DFT-PBEsol gives orthorhombic Mg2Cd2SeTe3 (Pmm2) a mean electron mass of 0.11 electron masses.

DFT (r2SCAN) predicts that monoclinic NiCoPd2Ge2Si2 (Pm) (superlattice with 1/1 periodicity) has a density of states within about 0.4 eV of the Fermi level of 0.283 states/eV per atom.

PET-MAD-S 1.6 (machine-learned potential) gives trigonal HgCd3Se2Te2 (P3m1) a shear modulus (Hill average) of 12.62 GPa, a Young's modulus (Hill average) of 34.38 GPa, an elastic constant C11 of 58.59 GPa, an elastic constant C12 of 34.71 GPa, an elastic constant C13 of 29.08 GPa and an elastic constant C33 of 71.60 GPa.

MACE-MPA-0 (machine-learned potential) predicts that tetragonal NaInO (P4/mmm) has an elastic constant C44 of 31.78 GPa and a highest zone-centre vibration of the computed cell of 375.9 cm⁻¹.